Simulation summary

## rock salt CdO, S on the O site, 1 in 16
HSE06 hybrid DFT results
substitution energy: 1.66 eV

## ZrCoSi (zirconium cobalt silicide) (space group P4/nmm)
DFT (PBEsol) results
density of states within about 0.2 eV of the Fermi level: 0.841 states/eV per atom
shear modulus (Hill average): 101.9 GPa
Young's modulus (Hill average): 256.2 GPa
elastic constant C11: 276.5 GPa
elastic constant C12: 147.9 GPa
elastic constant C13: 111.6 GPa

## AlBAs2 (11-20) (space group R3m), 7.3 Å film
r²SCAN+D3(BJ) results
electron affinity: 4.35 eV

## CuCNS (space group P63mc), Pd substituting for Cu, 1 in 8
r²SCAN+rVV10 results
substitution energy: 1.15 eV

## CoAl2TeO8 (100) (space group Cmmm), 9.2 Å film
r2SCAN meta-GGA results
calculated band gap: 0.00 eV

## NiSiP2 (space group P3m1)
DFT-LDA results
remark: doubtful: it includes the strain energy of another functional's geometry
formation energy: -0.27 eV per atom

## CdIn4Sb4S (space group Cm), Te substituting for Sb (site 4 of 4), 1 in 12
r2SCAN meta-GGA results
lattice constant a: 7.992 Å
lattice constant b: 4.611 Å
mean distance from the doped site to its 4 nearest neighbours: 2.926 Å
change in volume per atom: 0.918 %

## Pd2Ni2GeSi (space group P4mm), neutral Si-on-Pd antisite (next to 4 Ge, 4 Ni, 4 Pd and 1 Si), 24-atom cell, from the pure elements
DFT (PBEsol) results
formation energy: 2.53 eV

## CoCu3 (space group C2/m)
HISS results
calculated band gap: 0.00 eV

## GdCuO3 (gadolinium copper oxide) (space group R-3c), Cd on the Cu site, 1 in 8
r2SCAN meta-GGA results
remark: doubtful
largest spin moment on one atom: 6.921 μB

## intermetallic MgNiIn (100) (space group Pnma), 12.8 Å film
HSE12s+SOC results
remark: doubtful: it includes the strain energy of another functional's geometry
surface energy: 1.09 J/m²

## RhPtGe (rhodium platinum germanide) (space group F-43m), (110) surface, 10.1 Å film
DFT (PBEsol) results
work function: 4.94 eV

## SbVO4 (space group I41md), neutral vanadium vacancy, 24-atom cell
r2SCAN meta-GGA results
mean outward shift of the defect site's first shell of neighbours: 0.155 Å
largest shift of a host atom: 0.262 Å

## Sr2FeRuO6 (strontium iron ruthenium oxide) (space group Fm-3m)
HSE06 hybrid DFT results
shear modulus (Hill average): 99.20 GPa
Young's modulus (Hill average): 251.0 GPa
largest spin moment on one atom: 4.138 μB
energy of mixing from SrFeO3 and SrRuO3 in the Pm-3m structure: -125.8 meV/atom
Poisson's ratio (Hill average): 0.265
longitudinal speed of sound in a polycrystal: 7.251 km/s

## Cs2CaI3Cl (space group Immm)
HSE06 hybrid DFT results
volume: 47.3 Å³ per atom

## C16 Al2Cu, Na on the Al site, 3.12% Na
HSE12 results
remark: doubtful
density of states within about 0.4 eV of the Fermi level: 0.285 states/eV per atom

## 3C-SiC (space group F-43m), Pt on the Si site, 1 in 16
GFN1-xTB (tight binding) results
calculated widest gap near the Fermi level: 1.292 eV
calculated gap between filled and empty levels: 0.000 eV
lab value: undoped SiC (3C, F-43m): band gap = 2.39 eV (298 K)

## MgHg2SSe2 (space group Cmc21), (010) surface, 10.9 Å film
HSE12 results
electron affinity: 4.29 eV

## B20 NiSi (001) (space group P213), 6.7 Å film
BLYP results
work function: 4.12 eV
lab value: NiSi (Pnma): work function = 4.7 eV

## intermetallic TiZn3 (0001) (space group P63/mmc), 4.3 Å film
MS0 results
density of states within about 0.2 eV of the Fermi level: 0.736 states/eV per atom

## ordered Ba2AsCl0.5I0.5 (space group P2/m)
GW (G₀W₀@r²SCAN) results
calculated widest gap near the Fermi level: 1.937 eV
calculated gap between filled and empty levels: 1.937 eV

## RhNiCu4 (space group P4/mmm)
DFT-LDA results
remark: without LO-TO splitting
highest zone-center phonon: 294 cm⁻¹

## intermetallic CaCu2Al2 (space group I4/mmm), Ge on the Al site, 1 in 10
DFT (PBEsol) results
substitution energy: -0.20 eV

## intermetallic Ta5Mo (10-10) (space group P-3m1), 4.0 Å film
HSE06 hybrid DFT results
density of states within about 0.2 eV of the Fermi level: 0.952 states/eV per atom

## intermetallic Ti3Nb2 (001) (space group I4/mmm), 21.8 Å film
HSE06 hybrid DFT results
remark: doubtful: it includes the strain energy of another functional's geometry
surface energy: 1.75 J/m²

## ScPt5Ge (scandium platinum germanide) (space group P4/mmm)
HSE06 hybrid DFT results
calculated band gap: 0.00 eV

## intermetallic YSc2Ni3 (110) (space group P4/mmm), 4.5 Å film
optPBE-vdW results
remark: doubtful: it includes the strain energy of another functional's geometry
surface energy: 1.21 J/m²

## ordered AlP0.5Sb0.5 (11-20) (space group R3m), 10.3 Å film
r²SCAN+D3(BJ)-ATM+SOC results
electron affinity: 4.43 eV

## In4Ga2PAs5 (space group C2), neutral Ga vacancy, 36-atom cell, from the pure elements
r2SCAN meta-GGA results
remark: doubtful
formation energy: 3.71 eV

## EuLaI4 (space group C2/c), S substituting for I (site 2 of 2), 1 in 16
HSE06 hybrid DFT results
net spin moment of the cell: 27.67 μB
largest spin moment on one atom: 6.987 μB

## GeS2 (space group P42/nmc)
DD-RSH-CAM results
calculated widest gap near the Fermi level: 2.794 eV
calculated gap between filled and empty levels: 2.794 eV
lab value: GeS2 (amorphous): optical gap = 3.07 eV (298 K, Tauc gap)

## Ga6AlP4As3 (space group Imm2), Si on the P site (site 2 of 4), 1 in 8
DFT (PBEsol) results
calculated widest gap near the Fermi level: 0.963 eV
calculated gap between filled and empty levels: 0.000 eV